chalcopyrite CuBS2(101) with a trigonal SiO2(10-10) overlayer | r2SCAN+rVV10 with HSE06 band edges | valence band discontinuity ΔE_v (positive if higher in SiO2): -3.55 eV | conduction band discontinuity ΔE_c (positive if higher in SiO2): 1.58 eV